Simulation summary

double perovskite strontium aluminum tantalate (Fm-3m), uniaxially strained by +2.4% along [001], zero transverse strain / HSE06 / mean distance to the nearest neighbour 2.100 Å / shortest distance from Al to its first shell of neighbours 1.911 Å / longest distance from Al to its first shell of neighbours 1.983 Å
Al₄Se₄BrClI₂ (P1), cell parameters taken from Al₄Te₄BrClI₂ / r²SCAN+D3(BJ) / mean distance to the nearest neighbour 2.358 Å / mean distance from the Se site to its 3 nearest neighbours 2.470 Å
Si₇C (Amm2), shear strain of +2.25% between the [100] and [001] directions / r2SCAN / mean distance to the nearest neighbour 2.139 Å / shortest distance from C to its first shell of neighbours 1.994 Å / longest distance from C to its first shell of neighbours 2.169 Å
InCu₅Te (P4/mmm), cell parameters taken from Ni₅InTe / r2SCAN / mean distance to the nearest neighbour 2.555 Å / mean distance from the Cu site to its first shell of neighbours 2.596 Å
wolframite-type nickel molybdate, under biaxial strain of +2% in the (010) plane, other dimensions fixed / HSE06 (remark: not the ground state) / mean distance to the nearest neighbour 1.859 Å / shortest distance from Ni to its first shell of neighbours 2.074 Å / longest distance from Ni to its first shell of neighbours 2.137 Å
LiScAuGa (F-43m), on the lattice of LiScAuAl / r2SCAN / mean distance to the nearest neighbour 2.772 Å / mean distance from the Ga site to its 8 nearest neighbours 2.772 Å
beta-vanadia, under biaxial strain of +2.4% in the (001) plane, other dimensions fixed / r²SCAN+D3(BJ) / mean distance to the nearest neighbour 1.700 Å / shortest distance from O to its first shell of neighbours 1.561 Å / longest distance from O to its first shell of neighbours 1.903 Å
ZnBa (P4/mmm), cell parameters taken from BaMg / r2SCAN / mean distance to the nearest neighbour 3.791 Å / mean distance from the Zn site to its 8 nearest neighbours 3.791 Å